beta-ZrSi in Cmcm, Cd substituting for Zr, 8.33% Cd by r2SCAN meta-GGA => unit cell dimension a 3.795 Å, b 9.946 Å, lattice constant c 3.762 Å, average distance from the dopant site to its 7 nearest neighbors 2.898 Å, volume change per atom 0.721 %
Ti5Rh4Pd in P4/mmm by r2SCAN meta-GGA => unit cell dimension a 2.934 Å, lattice constant c 17.30 Å
Ga3NP2 in R3 by r2SCAN meta-GGA => unit cell dimension a 6.269 Å, lattice constant c 17.93 Å
SbTe in P-3m1 by r2SCAN+rVV10 => unit cell dimension a 4.301 Å, lattice constant c 24.25 Å; vs measured: a = 4.26, c = 23.9 Å (BiSe type)